DFT results

Crystal  System  Functional  Remark  Result
Ti at the fcc Cu Σ7 (321)[-111] symmetric tilt GB  one solute atom per 0.96 nm²  RPBE  only its sign in r2SCAN was checked against measurements  Rice-Wang change in cleavage work per impurity atom (negative when embrittling), impurity at its minimum-energy site on either cleaved surface 0.15 eV
Ti at the Mo Σ3 (112) symmetric tilt GB with [1-10] tilt axis (bcc)  one solute atom per 0.73 nm²  r²SCAN  only its sign was checked against measurements  Rice-Wang change in cleavage work per impurity atom (negative when embrittling), impurity at its minimum-energy site on either cleaved surface -0.13 eV; change in work of separation per unit area (solute at its most stable site on either fracture surface) -0.03 J/m^2
C impurity at the (11-23) symmetric tilt boundary with [1-100] tilt axis in hexagonal close-packed Ru  one solute atom per 0.83 nm²  r²SCAN  only its sign was checked against measurements; the host has moments that may be an artifact  Rice-Wang change in cleavage work per impurity atom (negative when embrittling), impurity at its minimum-energy site on either cleaved surface -0.66 eV; change in work of separation per unit area (solute at its most stable site on either fracture surface) -0.13 J/m^2